Computed values

cubic PbTiO3 (space group Pm-3m), Pmmm prior to relaxation by PBE => ΔE (vs. I4/m phase) 42.08 meV atom⁻¹
PbZrO3 (space group P4mm) by WC (remark: doubtful: it includes the strain energy of another functional's geometry) => ΔE (vs. I4/m phase) -64.20 meV atom⁻¹
vanadium oxide VO2 (space group Fm-3m) by PET-OMat-S (machine-learned potential) => ΔE (vs. I4/m phase) 157.2 meV atom⁻¹
O3-NiO2, C2/m starting geometry by PBE+D3(BJ) => ΔE (vs. I4/m phase) -45.41 meV atom⁻¹
tin sulfide SnS2 (space group P6_3/mmc) by PBEsol+D3(BJ) (remark: doubtful: it includes the strain energy of another functional's geometry) => ΔE (vs. I4/m phase) 106.9 meV atom⁻¹
strontium zirconium titanium oxide Sr2ZrTiO6 (space group P4mm) by r2SCAN (remark: doubtful: it includes the strain energy of another functional's geometry) => ΔE (vs. I4/m phase) 29.37 meV atom⁻¹